DFT results

crystal	symmetry	system	functional	result
orthorhombic sodium aurate (NaAuO$_2$)	Cmcm	+1% [010] uniaxial strain	DFT (PBEsol)	longest distance from Au to its first shell of neighbours 2.008 Å; mean transverse strain -0.362 %
orthorhombic Ag$_{12}$CuAu	Cmmm	-	r2SCAN meta-GGA	longest distance from Au to its first shell of neighbours 2.881 Å